cubic GaIrTiMg in F$\bar{4}$3m, #216 | TM | volume: 14.8 Å³/atom
rhombohedral SnZnN$_2$ in R3m, #160 | DFT (r2SCAN) (remark: without LO-TO splitting) | highest zone-center phonon frequency: 642 cm-1
AlPSnS in P3m1 | rVV10 | elastic constant C13: 17.02 GPa | elastic constant C33: 33.65 GPa | elastic constant C44: 12.29 GPa | Poisson's ratio (Hill average): 0.256
monoclinic SnIn$_2$Cu$_6$Rh$_3$ in C2/m, #12 | DFT-PBEsol | formation energy: -0.17 eV/atom